Task: estimate the ωB97M-V//r2SCAN+rVV10 with a CCSD(T) cluster correction result for the etch step (*O)2Si(OH)2 + HF(g) → (*O)SiF(OH)2 + *OH (HF breaking the Si-O back bond, with a neighbouring group of the surface as the proton's relay) on a-SiO2 surface, OH coverage 4.1 nm⁻² (Si site with initial Si–O bond lengths of 1.60, 1.63, 1.64 and 1.64 Å, cell area 1.45 nm²) (remark: not checked against measurements; one patch of a glass that a learned potential made; one site of one small amorphous model; the surface is metastable, as it has a lower form).
Answer: E_ads before reaction (negative = bound) -0.67 eV